Computed values

We ran r2SCAN shifted to the HSE06 gap on Na3ScRh2O6 (C2/m) and found that its refractive index at 589 nm (perpendicular to the ab plane) is 2.03, its refractive index at 589 nm (along a) is 2.28 and its refractive index at 589 nm (along b) is 2.28.
When BaFe2O4 (P6322) is calculated with r2SCAN+U shifted to the HSE06 gap, the refractive index at 589 nm (across c) is 1.98 and the refractive index at 589 nm (along c) is 2.00.
We ran r2SCAN+rVV10 shifted to the HSE06 gap on Tl2HgTcCl8 (P-1) and found that its refractive index at 589 nm (at 43° from a) is 2.07, its refractive index at 589 nm (at 24° from c) is 2.10 and its refractive index at 589 nm (at 33° from b) is 2.20.
We ran r2SCAN+rVV10 shifted to the HSE06 gap on ScPSe2S2 (P-1) and found that its refractive index at 589 nm (nearly perpendicular to the ab plane) is 2.51, its refractive index at 589 nm (at 16° from b) is 2.82 and its refractive index at 589 nm (at 4° from a) is 2.88.
We ran r2SCAN+rVV10 shifted to the HSE06 gap on Cl3F (Cmc21) and found that its refractive index at 589 nm (along a) is 1.50, its refractive index at 589 nm (along b) is 2.14 and its refractive index at 589 nm (along c) is 2.14.
We ran r2SCAN shifted to the HSE06 gap + spin-orbit coupling on AcTeF (P-6m2) and found that its refractive index at 589 nm (across c) is 2.56 and its refractive index at 589 nm (along c) is 2.75.
We ran r2SCAN shifted to the HSE06 gap on Ca2Ti2O5Se2 (C2/m) and found that its refractive index at 589 nm (along b) is 2.32, its refractive index at 589 nm (at 23° from a) is 2.34 and its refractive index at 589 nm (at 20° from c) is 2.57.
When Cs2IrF6 (P-3m1) is calculated with r2SCAN shifted to the HSE06 gap, the refractive index at 589 nm (across c) is 1.66 and the refractive index at 589 nm (along c) is 1.60.
We ran r2SCAN+rVV10 shifted to the HSE06 gap on HgP2 (P-3m1) and found that its refractive index at 589 nm (across c) is 3.52 and its refractive index at 589 nm (along c) is 3.18.
When Na2MgGaF7 (Imma) is calculated with r2SCAN shifted to the HSE06 gap, the refractive index at 589 nm (along a) is 1.38, the refractive index at 589 nm (along b) is 1.38 and the refractive index at 589 nm (along c) is 1.37.
We ran r2SCAN shifted to the HSE06 gap on K2Sr2TeO6 (C2/m) and found that its refractive index at 589 nm (nearly perpendicular to the ab plane) is 1.68, its refractive index at 589 nm (at 8° from a) is 1.72 and its refractive index at 589 nm (along b) is 1.73.
We ran r2SCAN+rVV10 shifted to the HSE06 gap on C12H8Cl2O9Pb2S2 (P-1) and found that its refractive index at 589 nm (at 36° from a) is 1.71, its refractive index at 589 nm (at 51° from b) is 1.94 and its refractive index at 589 nm (at 19° from c) is 2.09.